low quartz (SiO$_2$), O$_\text{i}$-As$_\text{Si}$ pair / r²SCAN (remark: the host may rearrange around As_Si–O_i(-3); As_Si–O_i(-3) may not be converged) / metastable (3-/2-) CTL above the VBM: 5.42 eV